{"formula": "Ni(Me-amd)2 adsorbed on Al/Ni-terminated NiAl(110) precovered with 2.4 Me-amd per nm²", "case": "1.64 nm² cell, Me-amd: N,N'-dimethylacetamidinate", "xc": "RPBE//rev-vdW-DF2", "remark": "the same calculation in rev-vdW-DF2 missed its lab check on clean surfaces; an adsorbed state may be short-lived", "adsorption energy (negative values indicate binding) [eV]": 3.45}